Computed values

With HSE06, we obtain for a Si dangling bond (Si₂Ge back-bonds) near the interface of SiO$_2$ with Si$_{0.5}$Ge$_{0.5}$(001) strained to the Si lattice (0.8 Å into the Si0.5Ge0.5 from interface 2, total charge +1, reaction: Si-H + H in a bond of the channel → bare Si + H2) (remark: one path at one site in one model; the H2 is bound to the site; this method missed its lab check) an energy of the transition structure minus the summed energies of a lone neutral dangling bond, a gas-phase H$_2$ molecule and a hole at the Si$_{0.5}$Ge$_{0.5}$ VB maximum of 0.92 eV and a product-state energy referenced to the neutral dangling bond alone, gaseous H$_2$ and a hole at the valence band edge of Si$_{0.5}$Ge$_{0.5}$ of 0.57 eV.